When a sheet of ScI3 in R-3 (4 layers) is calculated with r²SCAN+D3(BJ), the valence band maximum below the vacuum level is 6.50 eV. When a (11-20) thin film of Ru-Ag-Cu compound RuAgCu2 (ca. 8 Å thick, outermost silver exchanged for rhodium) is calculated with PBEsol, the computed band gap is 0.00 eV. When orthorhombic Nb-W compound NbW in #38 is calculated with r2SCAN, the cell parameter a is 4.561 Å, the lattice parameter b is 3.216 Å, the lattice parameter c is 13.74 Å, the density is 13.68 g/cm³, the average nearest-neighbour interatomic distance is 2.754 Å and the shortest interatomic distance is 2.722 Å. We ran LDA on As substituting for Se in Cu2HgSiSe2Te2 in C2 (1 in 8) (remark: doubtful: it includes the strain energy of another functional's geometry) and found that its energy of substitution is 0.83 eV. When the orthorhombic Cr-Ru compound CrRu3(001) surface in #59 (t_film = 4.6 Å) is calculated with optB88-vdW (remark: doubtful: it includes the strain energy of another functional's geometry), the surface energy is 2.88 J/m². When BaGaAlTe4 in P4/nbm is calculated with PET-OMat-S (machine-learned potential), the lowest zone-center optical phonon frequency (negative if imaginary) is 26.52 1/cm. When tetragonal gadolinium nickel arsenide (GdNi4As2) in #136 is calculated with PBEsol, the single-crystal elastic constant C13 is 129.5 GPa, the single-crystal elastic constant C33 is 267.0 GPa, the single-crystal elastic constant C44 is 87.33 GPa, the maximum spin magnetic moment on a single atom is 6.947 μ_B, the ν_VRH is 0.306 and the vL (polycrystal) is 5.284 km/s. We ran PBEsol on monoclinic Ge3Se2Te in #11 and found that its cell parameter a is 6.770 Å, its lattice parameter b is 3.963 Å and its lattice parameter c is 10.87 Å. When a (11-20) slab of rhombohedral palladium lead fluoride (PdPbF6) in #166 (t_film = 11.0 Å) is calculated with HSE06, the valence band maximum below the vacuum level is 9.83 eV. When tetragonal titanium copper antimonide (Ti5CuSb2) in #140 is calculated with r2SCAN, the density of states N(E) averaged over approximately EF ± 0.4 eV is 1.055 states/eV per atom. We ran r²SCAN+D3(BJ) on Bi4Te3S3 in Pmn21 and found that its hole effective mass (harmonic mean over directions) is 0.776 m_e and its ΔE_mix vs. Pnma Bi2S3 and Pnma Bi2Te3 is 55.34 meV atom⁻¹. We ran PET-OMAD-S (machine-learned potential) on trigonal NaCuBrI in #156 and found that its cell volume per atom is 30.1 Å3/atom. When the chalcopyrite ZnSnN2(110) surface in #122 (t_film = 5.0 Å) is calculated with r2SCAN, the CBM depth below vacuum is 4.72 eV. We ran PBEsol+DMFT on orthorhombic manganese tungsten iron boride (MnWFeB2) in #65 and found that its largest paramagnetic-state d-shell local moment at long times is 0.895 μ_B, its maximum equal-time d-shell moment is 2.122 μ_B and its quasiparticle mass enhancement is 2.050. When a neutral hydrogen interstitial defect (H_i) in cubic Ag-Sn-Bi compound Ag4SnBi in #216 (24-atom cell, chemical potentials of the pure elements) is calculated with PET-MAD-S 1.6 (machine-learned potential), the formation energy is 0.39 eV. We ran PBEsol on the (11-20) surface of Cd2Zn3STe4 in R3m (4.3 Å film) and found that its surface energy is 0.19 J/m². We ran r2SCAN on scandium on the niobium site (Sc_Nb) (6-fold site) in tetragonal niobium silicide (Nb3Si2) in #127 (site fraction 1/18) and found that its cell parameter a is 6.743 Å, its lattice parameter c is 3.516 Å, its mean dopant-site bond length (CN = 6) is 2.677 Å and its volumetric strain based on volume per atom is 0.647 %. We ran MACE-MPA-0 (machine-learned potential) on ScTiCu4Al2 in I41/amd and found that its single-crystal elastic constant C44 is 91.58 GPa, its ν_VRH is 0.284, its vL (polycrystal) is 5.909 km/s, its S-wave velocity of the polycrystalline material is 3.247 km/s and its Debye temperature from elastic wave velocities is 443.8 K. When the monoclinic Ag-Al compound Ag3Al(100) surface in #12 (t_film = 6.0 Å) is calculated with r2SCAN, the density of states N(E) averaged over approximately EF ± 0.2 eV is 0.328 states/eV per atom. We ran HSE06 on the hexagonal Ca-Zn-Al-Sn compound Ca3ZnAl3Sn2(10-10) surface in #189 (t_film = 12.6 Å) and found that its density of states N(E) averaged over approximately EF ± 0.2 eV is 0.302 states/eV per atom. When the (110) surface of FeNiZn2 in P4/mmm (7.4 Å film) is calculated with PBEsol, the vacuum work function is 4.54 eV. We ran PBEsol on the (010) surface of MnFeGe in Pmmn (9.4 Å film) and found that its vacuum work function is 4.58 eV. When a (010) slab of monoclinic lanthanum ruthenium gallium carbide (La2Ru2Ga2C) in #12 (t_film = 10.6 Å) is calculated with r²SCAN+SOC, the density of states N(E) averaged over approximately EF ± 0.2 eV is 0.639 states/eV per atom. When a neutral niobium monovacancy (V_Nb) in trigonal tantalum niobium carbide (Ta5NbC6) in #164 (48-atom cell, chemical potentials of the pure elements) is calculated with r2SCAN, the formation energy is 4.27 eV. We ran LDA on the orthorhombic Sc2SiSe(110) surface in #63 (t_film = 7.6 Å) (remark: doubtful: it includes the strain energy of another functional's geometry) and found that its surface energy is 1.70 J/m². When Bi substituting for Se (site 2 of 2) in SeO2 in Pmc21 (1 in 8) is calculated with rVV10, the energy of substitution is -0.20 eV. When antimony on the titanium site (Sb_Ti) in beta-Al2TiO5 (site fraction 1/6) is calculated with WC, the net μ_spin per cell is 0.998 μ_B and the maximum spin magnetic moment on a single atom is 0.229 μ_B. When orthorhombic Ir-Cu-Al-Ga compound Ir4CuAlGa2 in #38 is calculated with r2SCAN, the density is 15.41 g/cm³, the average nearest-neighbour interatomic distance is 2.569 Å, the cell parameter a is 5.997 Å, the lattice parameter b is 5.992 Å, the lattice parameter c is 11.98 Å and the Ga–neighbour distance averaged over the 8 closest atoms is 2.594 Å. When tetragonal Mn-Fe-Au-Zn compound MnFeAu4Zn2 in #123 is calculated with MACE-MPA-0 (machine-learned potential), the cell volume per atom is 16.1 Å3/atom. We ran r2SCAN on a neutral S vacancy (next to 2 Mg and 2 Zn) in MgZn2S3 in P31m (36-atom cell, from the pure elements) and found that its formation energy is 4.15 eV. We ran r2SCAN on a neutral nickel monovacancy (V_Ni) (next to 1 Co, 7 Cu and 4 Ni) in monoclinic Co-Ni-Cu compound CoNi2Cu5 in #6 (32-atom cell, chemical potentials of the pure elements) and found that its formation energy is 1.28 eV. When a (11-20) slab of hexagonal tantalum ruthenium germanide (TaRuGe) in #187 (t_film = 10.6 Å) is calculated with r²SCAN+rVV10 (remark: doubtful: it includes the strain energy of another functional's geometry), the surface energy is 2.70 J/m².